Formula	Space group	Case	Theory	Result
tetragonal Y₄RuNi	I422	-	r²SCAN	lattice parameter along the a axis 6.852 Å; unit-cell edge length c 6.171 Å; crystallographic density Dx 5.907 g/cc; avg. NN distance rNN 2.950 Å; mean bond length at the Ni site for 10-fold coordination 2.977 Å
Co2RuSi2	I4/mmm	+2% biaxial strain in the (001) plane, other dimensions held	GGA-PBEsol	lowest q = 0 optical phonon frequency ν_opt (minus sign if imaginary) -49.11 cm-1